Simulation summary

When the Pt_Ir defect in tetragonal SrIr₂Ge₂ (space group I4/mmm, #139) (1 in 10) is calculated with optB88-vdW (remark: doubtful: it includes the strain energy of another functional's geometry), the substitution energy is -0.25 eV.
We ran MACE-MPA-0 (machine-learned potential) on trigonal FeCo₅Pd₂ (space group P3m1, #156) and found that its volume is 12.4 Å³/atom.
We ran WC on the (110) tetragonal ordered ScAs₀.₅Sb₀.₅ surface (space group P4/mmm, #123) (8.4 Å film) (remark: doubtful: it includes the strain energy of another functional's geometry) and found that its surface energy is 0.68 J/m2.
When orthorhombic Ca₂Y₄Ag₃ (space group Amm2, #38) is calculated with DFT (r2SCAN), the mean distance from Y to its 4 nearest neighbours is 3.242 Å.